AuRbO2 [Cmcm]
functional: r²SCAN+rVV10
ΔE_f: -0.9 eV atom⁻¹

SnIn2Ni [Cmcm]
functional: r2SCAN
ΔE_f: -0.1 eV atom⁻¹

Au2Sc [I4/mmm]
functional: r2SCAN
average volume per atom: 18 Å3/atom

orthorhombic SnTi3
functional: r2SCAN
density ρ: 6.03 g/cm3
formation energy ΔE_cp relative to the most competing phases: 14 meV per atom
experimental value: SnTi3 (P63/mmc): density = 6 g/cm³

RuPrSi [P4/nmm]
functional: PBE
B_0: 77 GPa

ZrO2 (zirconium(IV) oxide) [P-3m1]
functional: r²SCAN+D4
net magnetization: 0.0 μB per atom

FeCuAgF6 [C2]
functional: r2SCAN
net magnetization: 0.4 μB per atom

Li2CrSiO4 [P-42c]
functional: r²SCAN+U
largest local moment: 2.92 μ_B
μ_0M_s: 0.00 T
energy of the lowest non-ferromagnetic order relative to the ferromagnetic state: -343 meV per magnetic atom